With vdW-DF-cx, we obtain for Co$_{3}$Au$_{3}$Sn$_{2}$ (space group No. 166) (remark: doubtful: it includes the strain energy of another functional's geometry) a ΔE$_{f}$ of 0.25 eV/atom.
With r²SCAN, we obtain for VW (space group No. 65) (remark: doubtful: it includes the strain energy of another functional's geometry) a ΔE$_{f}$ of -0.07 eV/atom.
Calculations on Ge$_{11}$Si$_{3}$ (space group No. 8) with GGA-PBE (remark: doubtful: it includes the strain energy of another functional's geometry) yield a ΔE$_{f}$ of 0.03 eV/atom.
With PET-OMat-S (machine-learned potential), we obtain for ordered AlP$_{0.375}$As$_{0.625}$ (space group No. 6) a ΔE$_{f}$ of -0.53 eV/atom.
Calculations on titanium orthosilicate (TiSiO$_{4}$) (space group No. 164) with GGA-PBE (remark: doubtful) yield a ΔE$_{f}$ of -2.78 eV/atom.
With WC, we obtain for LaYSc$_{2}$O$_{6}$ (space group No. 6) (remark: doubtful: it includes the strain energy of another functional's geometry) a ΔE$_{f}$ of -3.60 eV/atom.
Calculations on ordered Zr$_{0.5}$Ti$_{0.5}$O (space group No. 174) with GGA-PBEsol yield a ΔE$_{f}$ of -2.87 eV/atom.
With SCAN, we obtain for PbGe (space group No. 164) a ΔE$_{f}$ of 0.20 eV/atom.
Calculations on GeSSe (space group No. 156) with PBE+D3(BJ) yield a ΔE$_{f}$ of -0.25 eV/atom.
With SevenNet-l3i5+D3(BJ) (machine-learned potential), we obtain for H2O (space group C2221) a ΔE$_{f}$ of -1.03 eV/atom. Experiment gives H2O (ice, P63/mmc) a formation enthalpy of -70.4 kcal/mol (273 K, at 0 C, from gaseous H2 and O2).
Calculations on GeSi$_{4}$C (space group No. 8) with PET-MAD-S 1.6 (machine-learned potential) yield a ΔE$_{f}$ of 0.19 eV/atom.
With MS2, we obtain for Au$_{2}$AgSn (space group No. 187) (remark: doubtful: it includes the strain energy of another functional's geometry) a ΔE$_{f}$ of -0.01 eV/atom.
With GGA-PBE, we obtain for LaSc$_{2}$LuO$_{6}$ (space group No. 155) a ΔE$_{f}$ of -3.48 eV/atom.
With GGA-PBEsol, we obtain for aluminum tantalate (AlTaO$_{4}$) (space group No. 119) a ΔE$_{f}$ of -2.96 eV/atom.
With GGA-PBEsol, we obtain for ordered CdS$_{0.875}$Se$_{0.125}$ (space group No. 156) a ΔE$_{f}$ of -0.61 eV/atom.
With r2SCAN+rVV10, we obtain for ordered WSe$_{1.5}$Te$_{0.5}$ (space group No. 156) (remark: doubtful: it includes the strain energy of another functional's geometry) a ΔE$_{f}$ of -0.44 eV/atom.